- HfZr3O8 (space group P-4m2), -2% uniaxial strain along [110]: HSE06@PBE computed smallest direct gap 6.181 eV
- YSi2TaO8 (space group I-4m2), -2% uniaxial strain along [100]: HSE06@PBE computed smallest direct gap 5.604 eV
- ZrHfTi2O8 (space group P-1): DFT-PBE lattice constant a 4.782 Å, lattice constant b 5.662 Å, lattice constant c 5.677 Å, density 5.808 g/cm³, mean distance to the nearest neighbour 1.987 Å
- Mo3 S6 Se2 Ta1 (space group Pm), under biaxial strain of +1% in the (001) plane: GFN1-xTB (tight binding) volume 18 Å³ per atom